gamma-Nb4N3 (I4/mmm): calculated and measured properties

### Lattice constant c
| source | value | notes |
|---|---|---|
| experiment | 8.683 Å | γ |
| experiment | 8.632 Å | tetragonal ordered |
| DFT-LDA | 8.51 Å | calculated |
| r2SCAN meta-GGA | 8.615 Å | calculated |
| DFT (PBE) | 8.651 Å | calculated |
| DFT (PBEsol) | 8.577 Å | calculated |

### Lattice constant a
| source | value | notes |
|---|---|---|
| experiment | 4.386 Å | γ |
| experiment | 4.382 Å | tetragonal ordered |
| DFT (PBEsol) | 4.359 Å | calculated |
| DFT (PBE) | 4.4 Å | calculated |
| DFT-LDA | 4.321 Å | calculated |
| r2SCAN meta-GGA | 4.395 Å | calculated |